Calculated properties

1. an isolated pair of neutral Nb and Sb atoms, lowest electronic state found: scalar-relativistic r2SCAN highest occupied molecular orbital energy at a separation of 0.35 Å -4.33 eV, highest occupied molecular orbital energy at a separation of 0.4 Å -3.95 eV, highest occupied molecular orbital energy at a separation of 0.45 Å -3.87 eV, highest occupied molecular orbital energy at a separation of 0.5 Å -4.56 eV, highest occupied molecular orbital energy at a separation of 0.6 Å -4.73 eV, highest occupied molecular orbital energy at a separation of 0.7 Å -4.59 eV
2. a-InGaZnO4, O atom (neighbours Ga at 1.86 Å (which has 5 O), In at 2.02 Å (6 O), In at 2.11 Å (6 O)), quenched structure 6, no defects, broadening of 1 eV, energy axis shifted so the ZnO peak matches experiment: LAK with a full core hole on r2SCAN geometries (remark: not checked against measurements; a learned potential made the glass) O K-edge σ_abs at peak 1 of 2 0.94 Mb, cross section at the 2nd of 2 maxima in the O K-edge NEXAFS 0.36 Mb
3. Ag_2 on clean Ti-terminated TiN(111), lowest-energy structure found, unreacted with the surface: GGA-PBEsol (remark: the same calculation in r2SCAN+rVV10 missed its lab check; the program warned about an electronic state; the slab's magnetism may be an artefact) binding energy per atom relative to isolated adatoms (positive = bound) 0.07 eV, single-atom removal energy, referenced to an isolated adatom on the surface 0.14 eV, energy per metal atom referenced to the bulk phase of the metal -0.25 eV, cluster binding energy per atom with respect to atoms in vacuum (> 0 if bound) 3.34 eV
4. Mo(110) with 3.6 F per nm² on its terrace, etch step *MoF3 + *F → MoF4(g) (the Mo is an adatom, and takes F from the terrace), 1.12 nm² cell: rev-vdW-DF2//r2SCAN+rVV10 (remark: not checked against measurements; a structure isn't fully relaxed) reaction energy with the products still adsorbed 0.14 eV, energy of reaction forming the adsorbed product, lowest-energy structure found -0.35 eV
5. beta-trisilicon tetranitride, titanium dopant on a silicon site complexed with an interstitial hydrogen atom, charge -1, Cs symmetry, local vibrational mode: the 6th highest of 8, mostly of atoms other than the defect's H, in a phonon gap: r²SCAN (remark: its lab check passed, but had no case like this) harmonic wavenumber shift Δν for ¹⁵N-for-¹⁴N substitution at one nitrogen atom 2.12 Å from the defect's hydrogen -11.5 1/cm
6. Cl atom loss from gas-phase InF2Cl⁻ to give InF2⁻: ωB97M-V//ωB97X-D3(BJ) (remark: not checked against measurements) dissociation energy (T = 0 K) 2.89 eV
7. gaseous Zn(OiPr)2⁻, doublet, anion of: diisopropoxozinc: ωB97X-D3(BJ) shortest Zn–O bond length (central atom to ligand) 1.907 Å, largest Zn–O separation between centre and ligand 1.920 Å, angle subtended at Zn by two O atoms 116 °
8. stepped Ir(211) with one Ir atom at a depth of 4.6 Å replaced by Al: RPBE on rescaled rev-vdW-DF2 geometries (remark: the same calculation in rev-vdW-DF2 missed its lab check on pure metals) Al_Ir defect formation energy with chemical potentials from solid Al and solid Ir -1.31 eV
9. reaction 4 CoAl(s) + [Al(N(CH3)2)3]2(g) → 6 AlN(s) + 4 Co(s) + 3 C(s) + 9 CH4(g): rev-vdW-DF2 (remark: this method missed its lab check, putting depositions too far uphill) E_elec(products) − E_elec(reactants) -13.83 eV, ΔG_rxn (200 °C, each gas at 1 bar) -19.33 eV, ΔG_rxn (300 °C, each gas at 1 bar) -20.30 eV, ΔG_rxn (400 °C, each gas at 1 bar) -21.26 eV
10. gaseous InCl3(NHMe2), name: trichloro(dimethylamine)indium: PBE0-D3(BJ)//ωB97X-D3(BJ) (remark: not checked against measurements) vertical ionization potential 10.42 eV, adiabatic IE to a weakly bound cationic complex of fragments 8.99 eV, adiabatic electron affinity (AEA) 1.42 eV, anion VDE 2.62 eV
11. AlN(0001)-2×2, N adatom structure, H-covered, reaction SiH4(g) + H* → SiH3* + H2(g) (exchange with a surface group; the molecule's H atom bonds to the surface group's H atom, and the rest of the molecule stays on the surface) at a surface N adatom, 1.00 nm² supercell: RPBE//r2SCAN+rVV10 (remark: not checked against measurements; the product isn't quite the equation's) Ea,rev (from adsorbed products) 0.38 eV
12. adlayer of atomic Ti on Si/Ti-terminated C54-TiSi2(131) (axes a < b < c), supercell area of 1.11 nm²: r2SCAN+rVV10//rev-vdW-DF2 (remark: not checked against measurements; the surface itself rearranges; lies above a mixture of thinner and denser layers in rev-vdW-DF2; may include the slab's own magnetism) mean energy of formation per adsorbate from Ti(s) at 3.6 per nm² 0.32 eV
13. TaTiN2 (I41/amd), ruthenium hopping between interstitial positions, ordered phase of the alloy: RPBE on r2SCAN geometries (remark: not checked against measurements) Em along [010] 0.77 eV, activation energy for migration in three dimensions 0.91 eV, E_sol of Ru at the highest saddle point (μ_Ru = E_bulk) 8.37 eV
14. HfZrO4 (Cmmm), Au on Zr's site: DD-RSH-CAM full width at half maximum of the emission band at 300 K for hole capture at charge -2 0.79 eV
15. Pt2CdZn (P4/mmm): r2SCAN + SOC (remark: not checked against measurements) ρλ along the a axis at constant λ 13.3 ×10⁻¹⁶ Ω m², ρλ along the c axis at constant λ 10.2 ×10⁻¹⁶ Ω m², direction-averaged ρ₀λ product (constant mean free path approximation) 12.1 ×10⁻¹⁶ Ω m²
16. Hf3As2 (Pnma), structure optimized with r2SCAN, axes chosen so that a > c > b: r2SCAN + Boltzmann transport with a constant mean free path (remark: this method missed its lab check) Hall carrier density at 295 K from the absolute value of the average Hall coefficient 0.718 ×10²² cm⁻³, carrier Hall mobility normalised to a mean free path of 1 nm at 295 K 2.66 cm²/Vs
17. Pmmn Cu3Al(100) with one adsorbed Cl atom per cell, 92 Å² surface cell, with the a axis shorter than b: PBEsol + Boltzmann transport (remark: the same calculation in r2SCAN missed its lab check on pure metals) 1 − p, with p the Fuchs specularity parameter (0 for specular reflection) 0.325, ⟨Δρ·d⟩ per surface, average over current directions, thick film 5.24 μΩ cm nm, (ρ − ρ_bulk)·d per surface of a thick film, current parallel to [001] 4.38 μΩ cm nm, (ρ − ρ_bulk)·d per surface of a thick film, current parallel to [010] 6.11 μΩ cm nm, diffuse scattering cross-section per defect, σ_diff 20.7 Å², defect-induced increase in the resistivity-thickness product, scaled to a defect density of 1 nm⁻² 3.34 μΩ cm nm
18. an isolated pair of neutral Ag atoms, lowest electronic state found, relative to the separate atoms: scalar-relativistic PBE0 (remark: not checked against measurements) E_int at R = 0.35 Å 8605.7 eV, E_int at R = 0.4 Å 5912.6 eV, E_int at R = 0.45 Å 4251.1 eV, E_int at R = 0.5 Å 3153.6 eV, E_int at R = 0.6 Å 1799.1 eV, E_int at R = 0.7 Å 1025.0 eV
19. the gas-phase dissociative ionization e⁻ + Ta(NH2)2 → Ta(NH2) + NH2⁺ + 2 e⁻: CCSD(T)//ωB97X-D3(BJ) (remark: not checked against measurements) thermochemical reaction threshold ΔE(0 K) 15.50 eV
20. CH2C(O)CHNCHO* → OCHNCHCO* + CH2* on Cu(111): harmonic transition-state theory on r2SCAN+rVV10//rev-vdW-DF2 (remark: the same calculation in rev-vdW-DF2 missed its lab check on barriers) log10 of the rate constant of the forward reaction in s⁻¹ at 200 °C -0.6, log10 of the rate constant of the forward reaction in s⁻¹ at 300 °C 1.9, log10 of the rate constant of the forward reaction in s⁻¹ at 400 °C 3.6, log10 kb (s⁻¹ per site, unit coverages) at 300 °C 12.0
21. C2/m β-Ga2O3 with 4.17% Nb-for-Ga substitution (1.6×10²¹ dopants per cm³), neutral impurity under periodic boundary conditions, site surrounded by 6 O, site-symmetry group m (Cs), cell held at the undoped r2SCAN lattice, without spin-orbit coupling: TASK on r2SCAN geometries (remark: the same calculation in HSE06 missed its lab check; dopant states pin the Fermi level, so the carrier count is an estimate) Fermi level relative to the valence band maximum 4.558 eV, upward shift of the absorption onset energy 0.500 eV
22. an isolated pair of neutral K and Kr atoms, lowest electronic state found, head-on collision, by centre-of-mass energy: scalar-relativistic Hartree-Fock (remark: not checked against measurements) apsis of the collision at 1000 eV 0.543 Å, apsis of the collision at 3000 eV 0.3699 Å
23. polar orthorhombic (Pca21) Hf0.5Zr0.5O2 with V on 6.25% of the cation sites and N on 3.12% of the anion sites, stress-free, one quasi-random Hf15Zr15V2O62N2 cell, uniform polarization reversal with oxygen crossing the cation planes, through Pbcm: r2SCAN+rVV10 mean anion shift relative to the cation sublattice 0.730 Å, effective charge per anion over the polarization reversal path -2.05 e
24. the reaction SiI3N(CH3)2* → SiI2N(CH3)2* + I* on Si-terminated NbSi2(10-12): harmonic transition-state theory on rev-vdW-DF2 (remark: this method missed its lab check on barriers; further bonds break past the saddle) log10 of the rate constant of the forward reaction in s⁻¹ at 200 °C 11.6, log10 of the rate constant of the forward reaction in s⁻¹ at 300 °C 11.7, log10 of the rate constant of the forward reaction in s⁻¹ at 400 °C 11.8, log10 kb (s⁻¹ per site, unit coverages) at 300 °C -3.3, base-10 logarithm of the reactive sticking coefficient at 300 °C 0.0
25. iPrOH adsorbed on diamond(100)-(2×1), with one H on each dimer atom, not dissociated, surface concentration 0.99E14 cm-2: r2SCAN+rVV10 (remark: not checked against measurements) ΔE_ads (negative means binding) -0.32 eV
26. interstitial H in amorphous In-Ga-Zn oxide (In:Ga:Zn = 1:1:2), 162-atom sample no. 5: r²SCAN (remark: a learned potential made the glass; not checked against measurements) E_mean over all O sites − E_min (lowest found), charge state +1 0.92 eV, standard deviation of the O-site energies, all sites, +1 charge state 0.39 eV
27. In-Ga-Zn oxide (amorphous, 5:1:3 metal atomic ratio), O atom (bonded to 3 In and 1 Zn; 3.12 Å from the defect) (the lower in shift of 2 such) at an O vacancy holding one H (charge +1; as H on metal; the missing O was bonded to 3 In and 1 Zn; nearest metals In at 2.0 Å, In at 2.4 Å, In at 2.5 Å, Zn at 2.9 Å and In at 3.4 Å): r²SCAN (remark: not checked against measurements; a learned potential made the glass; the structure isn't a minimum in HSE06; without the cell's charged background, about 0.2 eV higher per unit of positive charge; with the core hole its sign may differ) O 1s BE shift (initial state only) vs. mean O BE of the defect-free film 0.08 eV, O 1s binding energy shift in the initial-state approximation, relative to the same atom without the defect -0.11 eV
28. gas-phase ion-pair dissociation e⁻ + IrO(OH)2 → Ir(OH)2⁺ + O⁻ + e⁻: r2SCAN-D4//ωB97X-D3(BJ) (remark: not checked against measurements; includes a large, rough spin-orbit shift) thermochemical reaction threshold ΔE(0 K) 12.28 eV
29. Sb_Te in free-standing monolayer 2H-MoTe2: HSE (remark: not checked against measurements) neutral-defect formation energy with μ_Sb and μ_Te from solid Sb and solid Te 1.37 eV
30. polar orthorhombic (Pca21) ZrO2 with Y on 6.25% of the cation sites and Ta on 6.25% of the cation sites, (001) film at +2% biaxial strain, one quasi-random Zr28Y2Ta2O64 cell, single domain, axis 1 the long one and 3 along the polarization as counted from fluorite: r2SCAN+rVV10 (remark: not checked against measurements) C44 80 GPa, C55 65 GPa, C66 97 GPa
31. Si0.5Ge0.5(100)(2×1) surface with one hydrogen atom bonded to each end of every dimer, Zr atom (in C6H18N3Zr; bonded to 3 N, and to Si of the surface) of the adsorbed product of the step Si-H* + Zr(NMe2)4 → Si-Zr(NMe2)3* + HNMe2, adsorption density 0.82 nm⁻²: r2SCAN+rVV10 (remark: one random arrangement of the alloy; the product may have lower forms) smallest bonded Zr–N distance 2.02 Å, maximum bond distance r_max(Zr–N) 2.03 Å, d(Zr–Si_surf) 2.82 Å, z coordinate relative to the highest non-hydrogen atom of the slab without adsorbate 2.8 Å
32. Cr_Al substitutional defect at the 180° DW on (11-20) in wz-AlN, armchair inversion domain boundary, charge state 0, one defect per 107 Å² of wall area: PBEsol on r2SCAN+rVV10 geometries (remark: not checked against measurements) trapping energy of the defect at the domain wall, positive if attractive 0.226 eV, unsigned energy difference of the defect between the two domains 0.001 eV